- C6N4 (space group P21/c), +1.6% biaxial strain in the (010) plane: MVS computed direct gap E$_{g}$,dir 2.423 eV
- Ca$_{2}$BiScS$_{5}$ (space group #36), under 6 GPa: HSE06 computed direct gap E$_{g}$,dir 2.816 eV
- CaPbTi$_{2}$O$_{6}$ (space group #38): HSE06 computed direct gap E$_{g}$,dir 3.929 eV
- CaNiCl$_{6}$ (space group #148): HSE12s computed direct gap E$_{g}$,dir 2.060 eV, hole effective mass m$_{h}$* harmonically averaged over directions 2.250 m₀
- Hf$_{3}$ZrS$_{7}$Se (space group #156): B3PW91 computed direct gap E$_{g}$,dir 2.284 eV, median of the energy distribution of optical transitions 6.111 eV
- MgScAlTe4 (space group I-4), -0.5% uniaxial strain along [110]: TASK computed direct gap E$_{g}$,dir 2.638 eV
- Cd$_{4}$SSe$_{3}$ (space group #25), lattice fixed to that of Hg$_{4}$SSe$_{3}$: evGW0@r²SCAN computed direct gap E$_{g}$,dir 1.563 eV
- yttrium fluoride (space group #194): SCAN computed direct gap E$_{g}$,dir 8.335 eV